Simulation summary

amorphous InGaZnO4 of low density (5.53 g/cm³), O atom (bonded to 1 Ga and 2 Zn; 3.45 Å from the defect) at an O vacancy holding one H (charge +1; as H on metal; the missing O was bonded to 1 Ga and 2 Zn; nearest metals Ga at 1.7 Å, Zn at 2.0 Å, Ga at 3.0 Å, Zn at 3.1 Å and Ga at 3.7 Å) by DFT-r2SCAN (remark: not checked against measurements; a learned potential made the glass; without the cell's charged background, about 0.2 eV higher per unit of positive charge; with the core hole its sign may differ) → initial-state O 1s binding energy relative to the average for oxygen in the defect-free film 0.07 eV, defect-induced initial-state shift in the O 1s binding energy of the same atom 0.08 eV